{"formula": "ZnPt₂Ti₃", "sg": "Pmma", "case": "vanadium on the Ti site (next to 4 Pt, 4 Ti and 4 Zn), sublattice concentration 1/12", "xc": "HISS", "remark": "doubtful", "net spin moment of the cell [μB]": 10.58}
{"formula": "α-AuTi", "xc": "MS-B86bl", "density of states within about 0.2 eV of the Fermi level [states/eV per atom]": 0.516, "mean Fermi velocity [10⁵ m/s]": 4.338}
{"formula": "MgSeO₄(100) surface", "sg": "I4̄", "case": "13.5 Å slab", "xc": "MACE-MPA-0 (machine-learned potential)", "surface energy [J/m²]": 0.37}
{"formula": "Sc₂AsTe(101̄0) surface", "sg": "R3̄m", "case": "11.3 Å slab", "xc": "HSE06", "computed band gap [eV]": 0.00}
{"formula": "Zr₂O", "sg": "P4₂/mnm", "xc": "MACE-MPA-0 (machine-learned potential)", "volume [Å³ per atom]": 16.5}
{"formula": "Al₂CoRu", "sg": "Pmm2", "case": "neutral Ru-on-Co antisite defect (next to 8 Al, 4 Co and 2 Ru), 24-atom host supercell", "xc": "HISS", "density of states within about 0.4 eV of the Fermi level [states/eV per atom]": 0.288}
{"formula": "Si₂C(110) surface", "sg": "P2/m", "case": "7.7 Å slab", "xc": "SCAN+rVV10", "work function [eV]": 4.51}
{"formula": "Sn₄CuNiCa₂(010) surface", "sg": "Amm2", "case": "8.7 Å slab", "xc": "PBEsol", "density of states within about 0.2 eV of the Fermi level [states/eV per atom]": 0.509}
{"formula": "Nb12Pd3In", "sg": "Pmmm", "case": "neutral Pd vacancy (site 2 of 2), 32-atom cell", "xc": "r²SCAN", "density of states within about 0.4 eV of the Fermi level [states/eV per atom]": 1.044}
{"formula": "BiScK₂Te₄", "sg": "P2/m", "case": "Sn on the Bi site, sublattice concentration 1/4", "xc": "HSE06", "computed widest gap near the Fermi level [eV]": 1.267, "computed gap between filled and empty levels [eV]": 0.209, "largest spin moment on one atom [μB]": 0.169}
{"formula": "ordered Sc₀.₅Al₀.₅N", "sg": "Pmc2₁", "case": "neutral missing Al atom, 32-atom cell, μ_i = μ_i(pure element)", "xc": "r²SCAN", "remark": "doubtful: it includes the strain energy of another functional's geometry", "formation energy [eV]": 7.10}
{"formula": "CuSrSb(112̄0) surface", "sg": "P6₃/mmc", "case": "8.9 Å slab", "xc": "r²SCAN", "surface energy [J/m²]": 0.83}
{"formula": "AcPtI", "case": "neutral Ac vacancy in a sheet, 24-atom cell", "xc": "PBEsol", "remark": "doubtful", "net spin moment of the cell [μB]": 0.328, "largest spin moment on one atom [μB]": 0.040}
{"formula": "Si₈GeCSn₆", "sg": "Cm", "xc": "optB88-vdW", "density of states within about 0.4 eV of the Fermi level [states/eV per atom]": 0.111}
{"formula": "CuSr₂Ba₂", "sg": "P4/mmm", "case": "neutral Sr-on-Ba antisite defect (14-fold site), 30-atom cell, μ_i = μ_i(pure element)", "xc": "PBEsol", "formation energy [eV]": -0.03}
{"formula": "WCaO₄(100) surface", "sg": "I4₁/amd", "case": "7.4 Å slab", "xc": "r²SCAN", "electron affinity [eV]": 2.88}
{"formula": "Ga₆In₂P₇As", "sg": "Cm", "case": "neutral missing In atom (next to 4 P), 32-atom cell, μ_i = μ_i(pure element)", "xc": "LDA", "remark": "doubtful: it includes the strain energy of another functional's geometry", "formation energy [eV]": 3.75}
{"formula": "PuRh2", "sg": "Fd-3m", "case": "Pd substituting for Rh, 1 in 16", "xc": "LDA", "density of states within about 0.4 eV of the Fermi level [states/eV per atom]": 2.189, "spin polarisation near the Fermi level [%]": 74.43, "net spin moment of the cell [μB]": 38.39, "largest spin moment on one atom [μB]": 4.699}
{"formula": "W₄Ta(100) surface", "sg": "I4/m", "case": "17.8 Å slab", "xc": "LDA", "computed band gap [eV]": 0.00}
{"formula": "Mg3Y3PdGa2", "sg": "P31m", "case": "Ca substituting for Y, 1 in 9", "xc": "PBEsol", "density of states within about 0.4 eV of the Fermi level [states/eV per atom]": 0.754}
{"formula": "CdSiPAs(010) surface", "sg": "Cc", "case": "12.2 Å slab", "xc": "r²SCAN", "ionization energy [eV]": 5.49}
{"formula": "In2Ga2P3Sb", "sg": "Pm", "case": "As substituting for Sb, 1 in 4", "xc": "PET-OMAD-S (machine-learned potential)", "substitution energy [eV]": -0.78}
{"formula": "Zr₄SiC₂P", "sg": "P6̄m2", "xc": "PBEsol", "elastic constant C33 [GPa]": 309.9, "elastic constant C44 [GPa]": 139.6, "Poisson's ratio (Hill average)": 0.234, "longitudinal speed of sound in a polycrystal [km/s]": 7.306, "transverse speed of sound in a polycrystal [km/s]": 4.303, "elastic Debye temperature [K]": 568.3}
{"formula": "AuUCsSe₃(110) surface", "sg": "Cmcm", "case": "8.0 Å slab", "xc": "MACE-MPA-0 (machine-learned potential)", "surface energy [J/m²]": 0.35}